Calculated properties

According to transition-state theory on r²SCAN+rVV10, tricarbonyl(trimethylenemethane)ruthenium adsorbed on a full inhibitor layer of 1-octanethiol (bound by OctSH → C8H17S* + ½ H2; 6.1 per nm²) on bare copper(111) (A = 1.48 nm², P = 10 Pa) (remark: not checked against measurements; with estimated vibrations) has a log10 θeq of the intact molecule at 250 °C, neglecting reactions of -11.5.

According to transition-state theory on r²SCAN+rVV10, tricarbonyl(1,3-cyclohexadiene)ruthenium adsorbed on a full inhibitor layer of (dimethylamino)trimethylsilane (bound by SiMe3(NMe2) + H* → SiC3H9* + C2H7N; 2.8 per nm²), less one molecule per cell, on amorphous SiO2 film surface with an areal OH density of 4.1/nm² (A = 1.45 nm², P = 10 Pa) (remark: not checked against measurements; one patch of a glass that a learned potential made; the slab has a lower form; with estimated vibrations) has a log10 θeq of the intact molecule at 250 °C, neglecting reactions of -8.4.

According to transition-state theory on r²SCAN+rVV10, (2,4-dimethylpentadienyl)(ethylcyclopentadienyl)ruthenium adsorbed on a full inhibitor layer of butanethiol (bound by BuSH → C4H9S* + ½ H2; 5.7 per nm²), less one molecule per cell, on bare ruthenium(0001) (A = 1.57 nm², P = 10 Pa) (remark: not checked against measurements; with estimated vibrations) has a log10 θeq of the intact molecule at 250 °C, neglecting reactions of -9.8.

According to transition-state theory on rev-vdW-DF2//r²SCAN+rVV10, Mo(CO)6 adsorbed on a full inhibitor layer of butanal (bound by butanal → C4H7O* + ½ H2; 5.9 per nm²), less one molecule per cell, on bare molybdenum(110) (A = 1.54 nm², P = 10 Pa) (remark: not checked against measurements; with estimated vibrations) has a log10 θeq of the intact molecule at 250 °C, neglecting reactions of -10.3.

At the transition-state theory on rev-vdW-DF2//r²SCAN+rVV10 level, MoF6 adsorbed on a full inhibitor layer of pyridine (bound by pyridine → C5H4N* + ½ H2; 4.5 per nm²) on clean TiN(100) surface (A = 1.78 nm², P = 10 Pa) (remark: not checked against measurements; each molecule is taken to wait as the bound ion; its electronic state is in doubt; the adsorbed precursor is ionized, so this holds only at about one per cell; with estimated vibrations) shows a log10 θeq of the intact molecule at 400 °C, neglecting reactions of 0.0.

At the transition-state theory on optB88-vdW//r²SCAN+rVV10 level, HfCl4 adsorbed on a full inhibitor layer of 1,2-ethanedithiol (bound by ethanedithiol → C2H4* + 2 S* + H2; 2.0 per nm²), less one molecule per cell, on bare W(110) (1.48 nm² cell, gas at 10 Pa) (remark: not checked against measurements; with estimated vibrations) shows a log10 θeq of the intact molecule at 250 °C, neglecting reactions of 0.0.

At the transition-state theory on r²SCAN+rVV10 level, HfCl4 adsorbed on a full inhibitor layer of ethanol (bound by EtOH + OH* → C2H5O* + H2O; 5.4 per nm²), less one molecule per cell, on amorphous Al2O3 film surface with an areal OH density of 7.2/nm² (A = 1.11 nm², P = 10 Pa) (remark: not checked against measurements; one patch of a glass that a learned potential made; the slab has a lower form; with estimated vibrations) shows a log10 θeq of the intact molecule at 250 °C, neglecting reactions of -0.1.

At the transition-state theory on HSE06-D3(BJ)//r²SCAN+rVV10 level, dicarbonyl(methylcyclopentadienyl)(nitrosyl)molybdenum adsorbed on a full inhibitor layer of acetylacetone (enol) (bound by Hacac + NH2* → C5H7O2* + NH3; 3.4 per nm²) on amorphous Si3N4 with 4.3×10¹⁴ cm⁻² NH2 and 4.3×10¹⁴ cm⁻² NH (A = 1.16 nm², P = 10 Pa) (remark: not checked against measurements; one patch of a glass that a learned potential made; the slab has a lower form; with estimated vibrations) shows a log10 θeq of the intact molecule at 250 °C, neglecting reactions of -8.6.

According to transition-state theory on optB88-vdW//r²SCAN+rVV10, HfCl4 adsorbed on a full inhibitor layer of 2,2,6,6-tetramethyl-3,5-heptanedione (enol) (bound by Hthd + OH* → C11H19O2* + H2O; 1.7 per nm²), less one molecule per cell, on amorphous HfO2 film surface with an areal OH density of 6.7/nm² (A = 1.19 nm², P = 10 Pa) (remark: not checked against measurements; one patch of a glass that a learned potential made; with estimated vibrations) has a log10 θeq of the intact molecule at 250 °C, neglecting reactions of 0.0.

At the transition-state theory on ωB97M-V//r²SCAN+rVV10 level, tricarbonyl(trimethylenemethane)ruthenium adsorbed on a full inhibitor layer of (dimethylamino)trimethylsilane (bound by SiMe3(NMe2) + H* → SiC3H9* + C2H7N; 3.9 per nm²), less one molecule per cell, on amorphous Ta2O5 film surface with an areal OH density of 4.7/nm² (A = 1.27 nm², P = 10 Pa) (remark: not checked against measurements; one patch of a glass that a learned potential made; the slab has a lower form; with estimated vibrations) shows a log10 θeq of the intact molecule at 250 °C, neglecting reactions of -9.5.